Formula	Case	Method	Remark	log10(k/s⁻¹) from the adsorbed state at 250 °C
methylated amorphous SiO2 with 2.8 Si-CH3/nm² and 1.4 OH/nm² (model of SiOCH)	reaction MeSO3H → O3SMe* + H* (by O-H scission, opening one of the surface's Si-O bonds; MeSO3H = methanesulfonic acid), surface cell area 1.45 nm², p = 10 Pa	transition-state theory on optB88-vdW//r2SCAN+rVV10	r2SCAN+rVV10 missed its lab check on sticking probabilities; one patch of a glass that a learned potential made; the slab may have a lower form; with estimated vibrations	-2.7
amorphous Al2O3 surface bearing 7.2 OH groups per nm²	reaction O-H* + SiHCl3 → O-SiCl3* + H2, surface cell area 1.11 nm², p = 10 Pa	transition-state theory on HSE06-D3(BJ)//r2SCAN+rVV10	r2SCAN+rVV10 missed its lab check on sticking probabilities; a higher saddle may lie on the way; includes a surface proton's move; one patch of a glass that a learned potential made; other bonds change too; the slab has a lower form; with estimated vibrations	6.6
pristine Ru(0001)	reaction Hf(NEtMe)4 → C12H31HfN4* + H* (by C-H scission; Hf(NEtMe)4 = tetrakis(ethylmethylamido)hafnium) at a full inhibitor layer of butylphosphonic acid (bound by BuPO3H2 → PC4H10O3* + ½ H2; 5.7 per nm²), less one molecule per cell,, surface cell area 1.57 nm², p = 10 Pa	transition-state theory on rev-vdW-DF2//r2SCAN+rVV10	not checked against measurements; from a constrained structure, not a true saddle; the reference layer relaxed to a lower form; with estimated vibrations	-25.9
amorphous HfO2 with 6.7 OH per nm²	reaction Hf(MeCp)2Me2 → Hf(MeCp)2Me* + Me* (Hf(MeCp)2Me2 = dimethylbis(methylcyclopentadienyl)hafnium), 1.19 nm² cell, gas at 10 Pa	transition-state theory on HSE06-D3(BJ)//r2SCAN+rVV10	r2SCAN+rVV10 missed its lab check on sticking probabilities; a lower path may exist; crowded by its periodic images; one patch of a glass that a learned potential made; other bonds change too; with estimated vibrations	-3.3